First-principles data

LAK with a full core hole on r2SCAN geometries predicts that an O atom (neighbours Ga at 1.91 Å (which has 5 O), Zn at 2.12 Å (4 O), In at 2.12 Å (5 O), In at 2.37 Å (6 O); 2.41 Å from the defect) at an O vacancy (charge +2; the missing O was bonded to 2 Ga and 1 Zn; nearest metals Ga at 1.9 Å, Zn at 2.1 Å, Ga at 2.6 Å, Ga at 3.4 Å and Ga at 3.4 Å) in non-crystalline In–Ga–Zn oxide with [In]:[Ga]:[Zn] = 1:4:1 (convolved with a 1 eV broadening function, energies calibrated on the observed peak of ZnO) (remark: not checked against measurements; a learned potential made the glass; includes a lasting rearrangement of the glass) has a maximum cross-section σ_max of the 1st of 3 O K-edge absorption peaks of 1.03 Mb, a X-ray absorption cross-section σ at the 2nd of 3 O K-edge peaks of 0.74 Mb and an O K-edge XANES peak cross-section (peak 3 of 3) of 0.35 Mb.
RPBE//rev-vdW-DF2 gives the reaction CH2CH2CO* + O* → CHCH2CO* + OH* on Ir(100) (remark: not checked against measurements) a ΔrE for separately adsorbed species of -0.31 eV.
r2SCAN molecular dynamics gives one impact of a neutral 50 eV Ar atom on initially adsorbate-free p(2×2) asymmetric-dimer Si(100) slab with F added at an areal density of 13.5 nm⁻² (θi = 0°, aimed at a spot 0.1 Å from the highest-lying Si atom, trajectory line 1.30 Å from F lying 0.8 Å above the top and 1.50 Å from F lying 0.6 Å above the top, T = 0 K, depth counted down from the host's highest atom, negative above it) (remark: one trajectory, not a mean) a kinetic energy (KE) of the bombarding particle after 44.6 fs of 1.50 eV, a kinetic energy (KE) of the bombarding particle after 66.6 fs of 1.81 eV, a kinetic energy (KE) of the bombarding particle after 87.7 fs of 2.01 eV and a kinetic energy (KE) of the bombarding particle after 108.7 fs of 2.05 eV.
r2SCAN meta-GGA predicts that diffusion of interstitial S in dinickel silicide [Pnma, #62] (highest saddle point for 1D diffusion parallel to [010], S adjacent to 6 Ni and 3 Si, host Si moved off lattice positions) (remark: rough, from a coarse k-mesh) has a V_rel of 19.5 Å3.
HSE06 ΔSCF on r2SCAN geometries predicts that a Ga atom (with a share of the trapped electrons; neighbours O at 1.85, 1.94 and 1.99 Å; nearest metal Ga at 2.38 Å; 2.45 Å from the defect) at interstitial H (charge -1; as a hydroxyl; nearest metals Ga at 2.4 Å, Zn at 2.5 Å, Ga at 2.7 Å, Zn at 2.8 Å and Ga at 2.9 Å) in amorphous Ga-Zn-O with Ga:Zn = 2:1 (remark: not checked against measurements; a learned potential made the glass; metals trap two of the electrons; includes a lasting rearrangement of the glass; without the cell's charged background, about 0.2 eV higher per unit of positive charge) has a Ga 2p core-level binding energy shift relative to the Ga average in the defect-free film of -0.38 eV.
r2SCAN meta-GGA predicts that vanadium disilicide [P6222, #180] (C40 phase, pure shear stress on the (11-21) plane in the [-12-1-3] direction) has a strain energy at 21% shear strain of 232.5 meV per atom, a strain energy at 22.8% shear strain of 264.3 meV per atom and a strain energy at 24.5% shear strain of 295.0 meV per atom.
r2SCAN+rVV10 predicts that Zn_3 supported on the 0.25 ML (2×2) phase of hcp-bound O on Ru(0001) (lowest-energy geometry found, no chemical reaction with the support) (remark: this method missed its lab check; the slab's magnetism may be an artefact) has an island binding energy per atom with respect to well-separated adatoms (> 0 if bound) of 0.16 eV, a single-atom removal energy, referenced to an isolated adatom on the surface of 0.14 eV, a per-atom energy with the bulk metal as zero of 0.04 eV and an average energy per atom needed to remove all atoms of the cluster from the surface to vacuum as free atoms of 1.64 eV.
HSE06 + transition-state theory with r2SCAN prefactors predicts that H_i in a-In-Si-O (In:Si = 14:1) (sample #4, 152 atoms) (remark: a learned potential made the glass; the activation energy is too high, to judge by measurements on In-Ga-Zn oxides) has a diffusion activation energy of the defect (charge state +1, 100–400 °C) of 1.01 eV and a base-10 logarithm of the diffusivity prefactor D0 in cm²/s in the +1 charge state, 100–400 °C of -1.6.
LC-ωPBE-D3(BJ)/SMD//B3LYP-D4 predicts that the aqueous reaction Si(OH)3-NH2 + H3PO4 + H3O⁺ (Si–N cleavage, silicon nitride cluster model) (3 additional explicit water molecules, 1 M preassociated etchant, associative pathway) (remark: this method missed its lab check) has a Gibbs free energy of association of the separated reactants into the reactant complex at 25 °C of -21.9 kJ mol⁻¹, a ΔG‡(TS1) vs. separated reactants (Si–O formation, 25 °C) of -2.2 kJ mol⁻¹, a Gibbs free energy change for forming the intermediate adduct from the separated reactants at 25 °C of -36.0 kJ mol⁻¹, a Gibbs free energy ΔG at 25 °C of the second transition state, in which the Si–N bond breaks and H is transferred, referenced to infinitely separated reactants of -7.3 kJ mol⁻¹ and a G(product complex) − G(separated reactants) at 25 °C of -85.6 kJ mol⁻¹.
r2SCAN+rVV10 gives the removal of one surface atom as GaF3(g) on initially bare GaN(10-10) with 6.1 N per nm² removed and 3 F put in place of each (simulation cell with a 0.99 nm² cross-section parallel to the surface) (remark: not checked against measurements; a rebuilt layer, which a real surface needn't reach; an upper bound) an E_removal (easiest site found, any ligands from the surface) of 2.49 eV.
r2SCAN meta-GGA gives an additional O atom in a-TiB2 (single cell, highest saddle of the easiest percolating path, neighbours B 1.45, Ti 1.95, Ti 2.06, Ti 2.43 Å, no ZPE) (remark: not checked against measurements; the glass itself settled at a saddle, which makes this unsure; an unconverged hop may be higher; a lower path may have been missed; for H in metallic glasses such barriers are mostly above the measured ones; a learned potential made the glass) an activation energy of permeability (per atom, from triplet-state O2 gas) of 0.56 eV.
GGA-PBEsol gives the band of the bend of OH bonded to two Zr (the highest in wavenumber of 3 such; 2 modes per cell) at the reacting site before the step O-H* + HfCl4 → O-HfCl3* + HCl on hydroxylated monoclinic ZrO2(001), with 7.5 bridging OH per nm² (1.1 nm² cell) (remark: such values missed their lab check in r2SCAN+rVV10) a harmonic band position averaged over modes with intensities as weights of 1043 cm-1.